With DFT-PBEsol, we obtain for monoclinic Sc4Se3S2 (C2/m) (wavelength: 555, thickness: 200) a 555 nm reflectivity contrast between light polarizations of 1 points. Calculations on orthorhombic K3Tl4Te4 (Immm) with DFT-r2SCAN yield a 555 nm reflectivity contrast between light polarizations of 4 points.